First-principles data

With rev-vdW-DF2, we obtain for the reaction 18/7 Mo5Si3(s) + MoH2Cp2(g) → 27/7 MoSi2(s) + 10 MoC(s) + 6 H2(g) (remark: this method missed its lab check, putting depositions too far uphill) an electronic reaction energy ΔE$_r$ of -3.49 eV, a ΔG at 200 °C with each gas at 1 bar of -6.98 eV, a ΔG at 300 °C with each gas at 1 bar of -7.43 eV and a ΔG at 400 °C with each gas at 1 bar of -7.90 eV.

Calculations on the reaction Cu(hfac)(cod)(g) + 3/2 [AlI3]2(g) + 7/2 H2(g) → CuAl2(s) + Al(hfac)I2(g) + cod(g) + 7 HI(g) (cod: 1,5-cyclooctadiene, hfac: hexafluoroacetylacetonate) with r²SCAN+rVV10//rev-vdW-DF2 (remark: this method missed its lab check, putting depositions too far uphill) yield an electronic reaction energy ΔE$_r$ of 5.90 eV, a ΔG at 200 °C with each gas at 1 bar of 3.45 eV, a ΔG at 300 °C with each gas at 1 bar of 3.00 eV and a ΔG at 400 °C with each gas at 1 bar of 2.55 eV.

Calculations on the reaction 1/2 [Cu(Me-amd)]2(g) + 1/2 AlI3(g) → Cu(s) + 1/2 AlI(g) + CH3CHNCH3(g) + HCN(g) + HI(g) (Me-amd: N,N'-dimethylacetamidinate) with r²SCAN+rVV10//rev-vdW-DF2 (remark: this method missed its lab check, putting depositions too far uphill) yield an electronic reaction energy ΔE$_r$ of 3.32 eV, a ΔG at 200 °C with each gas at 1 bar of 1.14 eV, a ΔG at 300 °C with each gas at 1 bar of 0.75 eV and a ΔG at 400 °C with each gas at 1 bar of 0.36 eV.

With optB88-vdW//rev-vdW-DF2, we obtain for the reaction Co(EtCp)2(g) + AlH(CH3)2(g) → CoAl(s) + 2 cyclo[C(CHCH3)CHCHCHCH](g) + 1/2 H2(g) + 2 CH4(g) (remark: this method missed its lab check, putting depositions too far uphill) an electronic reaction energy ΔE$_r$ of -0.89 eV, a ΔG at 200 °C with each gas at 1 bar of -2.41 eV, a ΔG at 300 °C with each gas at 1 bar of -2.71 eV and a ΔG at 400 °C with each gas at 1 bar of -3.00 eV.

Calculations on the reaction Ni(EtCp)2(g) → Ni(s) + 19/2 C(s) + 9/2 CH4(g) with r²SCAN+rVV10//rev-vdW-DF2 (remark: this method missed its lab check, putting depositions too far uphill) yield an electronic reaction energy ΔE$_r$ of -5.61 eV, a ΔG at 200 °C with each gas at 1 bar of -7.66 eV, a ΔG at 300 °C with each gas at 1 bar of -8.03 eV and a ΔG at 400 °C with each gas at 1 bar of -8.39 eV.

With r²SCAN+rVV10//rev-vdW-DF2, we obtain for the reaction RhCp(CO)2(g) + 25/2 O3(g) → Rh(s) + 5 CO2(g) + 2 CO(g) + 25/2 O2(g) + 5/2 H2O(g) (remark: this method missed its lab check, putting depositions too far uphill) an electronic reaction energy ΔE$_r$ of -47.29 eV, a ΔG at 200 °C with each gas at 1 bar of -52.92 eV, a ΔG at 300 °C with each gas at 1 bar of -54.12 eV and a ΔG at 400 °C with each gas at 1 bar of -55.30 eV.

With optB88-vdW//rev-vdW-DF2, we obtain for the reaction TiCpCl3(g) + 7/2 SiH2Cl2(g) → TiSi2(s) + 3/2 SiCl2(g) + 5/2 C2H2(g) + 7 HCl(g) (remark: this method missed its lab check, putting depositions too far uphill) an electronic reaction energy ΔE$_r$ of 13.87 eV, a ΔG at 200 °C with each gas at 1 bar of 9.03 eV, a ΔG at 300 °C with each gas at 1 bar of 8.12 eV and a ΔG at 400 °C with each gas at 1 bar of 7.20 eV.

Calculations on the reaction HfBr4(g) + 2 SiH4(g) → HfSi2(s) + 2 H2(g) + 4 HBr(g) with optB88-vdW//rev-vdW-DF2 (remark: this method missed its lab check, putting depositions too far uphill) yield an electronic reaction energy ΔE$_r$ of 4.00 eV, a ΔG at 200 °C with each gas at 1 bar of 2.25 eV, a ΔG at 300 °C with each gas at 1 bar of 1.91 eV and a ΔG at 400 °C with each gas at 1 bar of 1.58 eV.

With r²SCAN+rVV10//rev-vdW-DF2, we obtain for the reaction Ru(PhEt)(chd)(g) + 37/3 O3(g) → Ru(s) + 14 CO2(g) + 9 H2O(g) (PhEt: ethylbenzene, chd: 1,3-cyclohexadiene) (remark: this method missed its lab check, putting depositions too far uphill) an electronic reaction energy ΔE$_r$ of -98.30 eV, a ΔG at 200 °C with each gas at 1 bar of -104.35 eV, a ΔG at 300 °C with each gas at 1 bar of -105.72 eV and a ΔG at 400 °C with each gas at 1 bar of -107.07 eV.

With rev-vdW-DF2, we obtain for the reaction NiCl$_2$(g) + SiH$_4$(g) → Ni(s) + SiCl$_2$(g) + 2 H$_2$(g) (remark: this method missed its lab check, putting depositions too far uphill) an electronic reaction energy ΔE$_r$ of -1.63 eV, a ΔG at 200 °C with each gas at 1 bar of -2.17 eV, a ΔG at 300 °C with each gas at 1 bar of -2.26 eV and a ΔG at 400 °C with each gas at 1 bar of -2.36 eV.

With RPBE//rev-vdW-DF2, we obtain for WBr5(g) + 5/2 CH3OH(g) → W(s) + 5/2 HCHO(g) + 5 HBr(g) (remark: this method missed its lab check, putting depositions too far uphill) an electronic reaction energy ΔE$_r$ of 3.46 eV, a ΔG at 200 °C with each gas at 1 bar of 0.20 eV, a ΔG at 300 °C with each gas at 1 bar of -0.32 eV and a ΔG at 400 °C with each gas at 1 bar of -0.85 eV.

Calculations on the reaction 5 Mo((CH3)3CN)2(N(CH3)2)2(g) + 3 SiHCl3(g) → Mo5Si3(s) + 15/2 CH3C(CH2)CH3(g) + 10 CH3NCH2(g) + 10 HCN(g) + 12 H2(g) + 9 HCl(g) with RPBE//rev-vdW-DF2 (remark: this method missed its lab check, putting depositions too far uphill) yield an electronic reaction energy ΔE$_r$ of 31.17 eV, a ΔG at 200 °C with each gas at 1 bar of -2.36 eV, a ΔG at 300 °C with each gas at 1 bar of -8.27 eV and a ΔG at 400 °C with each gas at 1 bar of -14.20 eV.

Calculations on the reaction 5 TiCpCl3(g) + 27 SiHCl3(g) → Ti5Si3(s) + 24 SiCl4(g) + 5 CpH(g) + 11 H2(g) with optB88-vdW//rev-vdW-DF2 (remark: this method missed its lab check, putting depositions too far uphill) yield an electronic reaction energy ΔE$_r$ of 8.30 eV, a ΔG at 200 °C with each gas at 1 bar of 5.63 eV, a ΔG at 300 °C with each gas at 1 bar of 5.15 eV and a ΔG at 400 °C with each gas at 1 bar of 4.69 eV.

Calculations on the reaction Pt(CH3)2(cod)(g) + 1/2 CH3OH(g) → Pt(s) + 5 C2H2(g) + 1/2 CO(g) + 5 H2(g) (cod: 1,5-cyclooctadiene) with rev-vdW-DF2 (remark: this method missed its lab check, putting depositions too far uphill) yield an electronic reaction energy ΔE$_r$ of 13.39 eV, a ΔG at 200 °C with each gas at 1 bar of 5.56 eV, a ΔG at 300 °C with each gas at 1 bar of 4.24 eV and a ΔG at 400 °C with each gas at 1 bar of 2.89 eV.

With RPBE//rev-vdW-DF2, we obtain for the reaction Sc(Me-amd)Cp2(g) + 1/2 Si2H6(g) → ScSi(s) + 5/2 CpH(g) + 3/2 HCN(g) + 11/4 H2(g) + 1/4 N2(g) (Me-amd: N,N'-dimethylacetamidinate) (remark: this method missed its lab check, putting depositions too far uphill) an electronic reaction energy ΔE$_r$ of 4.69 eV, a ΔG at 200 °C with each gas at 1 bar of 0.55 eV, a ΔG at 300 °C with each gas at 1 bar of -0.18 eV and a ΔG at 400 °C with each gas at 1 bar of -0.92 eV.

Calculations on the reaction 11/8 Mo5Si3(s) + MoO2Br2(g) → 21/8 Mo3Si(s) + SiO2(s) + 1/2 SiBr4(g) with optB88-vdW//rev-vdW-DF2 (remark: this method missed its lab check, putting depositions too far uphill) yield an electronic reaction energy ΔE$_r$ of -3.89 eV, a ΔG at 200 °C with each gas at 1 bar of -3.13 eV, a ΔG at 300 °C with each gas at 1 bar of -2.99 eV and a ΔG at 400 °C with each gas at 1 bar of -2.85 eV.

With r²SCAN+rVV10//rev-vdW-DF2, we obtain for the reaction Zr(CH3O)(MeCp)2(CH3)(g) + 4 SiH3Cl(g) → ZrSi2(s) + MeCpH(g) + cyclo[C(CH2)CHCHCHCH](g) + 2 SiCl2(g) + 1/2 C2H4(g) + HCHO(g) + 7 H2(g) (MeCpH: 1-methylcyclopentadiene) (remark: this method missed its lab check, putting depositions too far uphill) an electronic reaction energy ΔE$_r$ of 8.29 eV, a ΔG at 200 °C with each gas at 1 bar of 3.00 eV, a ΔG at 300 °C with each gas at 1 bar of 2.05 eV and a ΔG at 400 °C with each gas at 1 bar of 1.09 eV.

Calculations on the reaction Co(CH2CHCH2)(CO)3(g) + 2 SiH2I2(g) → CoSi2(s) + 3/2 C2H2(g) + 3 CO(g) + 3 H2(g) + 2 I2(g) with RPBE//rev-vdW-DF2 (remark: this method missed its lab check, putting depositions too far uphill) yield an electronic reaction energy ΔE$_r$ of 6.68 eV, a ΔG at 200 °C with each gas at 1 bar of 2.17 eV, a ΔG at 300 °C with each gas at 1 bar of 1.36 eV and a ΔG at 400 °C with each gas at 1 bar of 0.54 eV.

Calculations on the reaction Ni(iPr-amd)2(g) + 4 SiH3Cl(g) → NiSi2(s) + 2 CH3CH(CH3)NCHCH3(g) + 2 SiCl2(g) + 2 CH3CN(g) + C2H2(g) + 8 H2(g) (iPr-amd: N,N'-diisopropylacetamidinate) with rev-vdW-DF2 (remark: this method missed its lab check, putting depositions too far uphill) yield an electronic reaction energy ΔE$_r$ of 6.56 eV, a ΔG at 200 °C with each gas at 1 bar of -1.35 eV, a ΔG at 300 °C with each gas at 1 bar of -2.76 eV and a ΔG at 400 °C with each gas at 1 bar of -4.18 eV.

With rev-vdW-DF2, we obtain for the reaction MoF5(g) + 17/4 SiH4(g) → MoSi2(s) + 1/4 SiF4(g) + 2 SiF2(g) + 17/2 H2(g) (remark: this method missed its lab check, putting depositions too far uphill) an electronic reaction energy ΔE$_r$ of -4.67 eV, a ΔG at 200 °C with each gas at 1 bar of -7.83 eV, a ΔG at 300 °C with each gas at 1 bar of -8.42 eV and a ΔG at 400 °C with each gas at 1 bar of -9.02 eV.

With rev-vdW-DF2, we obtain for the reaction TiCpCl3(g) + 15 AlH(CH3)2(g) → Al3Ti(s) + AlCp(g) + 10 Al(CH3)3(g) + AlCl3(g) + 15/2 H2(g) (remark: this method missed its lab check, putting depositions too far uphill) an electronic reaction energy ΔE$_r$ of -5.80 eV, a ΔG at 200 °C with each gas at 1 bar of -6.14 eV, a ΔG at 300 °C with each gas at 1 bar of -6.27 eV and a ΔG at 400 °C with each gas at 1 bar of -6.38 eV.

With r²SCAN+rVV10//rev-vdW-DF2, we obtain for the reaction Ta(CH3)3Cl2(g) → 3/5 TaC(s) + 3/20 C(s) + 2/5 TaCl5(g) + 9/4 CH4(g) (remark: this method missed its lab check, putting depositions too far uphill) an electronic reaction energy ΔE$_r$ of -2.43 eV, a ΔG at 200 °C with each gas at 1 bar of -3.16 eV, a ΔG at 300 °C with each gas at 1 bar of -3.31 eV and a ΔG at 400 °C with each gas at 1 bar of -3.45 eV.

With rev-vdW-DF2, we obtain for the reaction Mo(acac)3(g) + 3/4 (CH3)3CNH2(g) → Mo(s) + 3/4 CH3C(CH2)CH3(g) + 3/4 CH3CN(g) + 21/4 C2H4(g) + 3 CO2(g) (acac: acetylacetonate) (remark: this method missed its lab check, putting depositions too far uphill) an electronic reaction energy ΔE$_r$ of 5.84 eV, a ΔG at 200 °C with each gas at 1 bar of -0.73 eV, a ΔG at 300 °C with each gas at 1 bar of -1.97 eV and a ΔG at 400 °C with each gas at 1 bar of -3.20 eV.

Calculations on the reaction MoF$_5$(g) + 5/4 N$_2$H$_4$(g) → MoN(s) + 3/4 N$_2$(g) + 5 HF(g) with rev-vdW-DF2 (remark: this method missed its lab check, putting depositions too far uphill) yield an electronic reaction energy ΔE$_r$ of -0.79 eV, a ΔG at 200 °C with each gas at 1 bar of -3.08 eV, a ΔG at 300 °C with each gas at 1 bar of -3.49 eV and a ΔG at 400 °C with each gas at 1 bar of -3.92 eV.